First-principles data

Within DFT (r2SCAN), cubic InCuNi$_4$ (F$\bar{4}$3m, #216) (remark: not the ground state; doubtful) is found to have a unit-cell parameter a of 6.663 angstrom.
Within DFT (r2SCAN), tetragonal Sr$_4$Sb$_2$O (I4mm, #107) is found to have a unit-cell parameter a of 4.985 angstrom, a c lattice constant of 17.37 angstrom, a volumetric mass density of 4.692 g/cc, a mean nearest-neighbor separation of 2.868 angstrom and a minimum nearest-neighbour distance of 2.496 angstrom.